DFT results

EtOH adsorbed on bare cubic TaN(100), distorted, coverage 0.65 per nm², intact | rev-vdW-DF2 (remark: the thin slab distorts; the surface is metastable, as it has a lower form) | length of the shortest adsorbate-to-surface O-Ta bond: 2.23 angstrom
atomic O adsorbed on bare Ta(110), coverage 0.81 per nm² | rev-vdW-DF2 | length of the shortest adsorbate-to-surface O-Ta bond: 2.04 angstrom